rev-vdW-DF2 gives Ir2Ni2GeSi [P4mm] an average volume per atom of 13 Å3/atom.
MACE-MPA-0 (machine-learned potential) gives BaCa5Sr2Ta4O18 [P-6] a formation enthalpy of -3.2 eV per atom.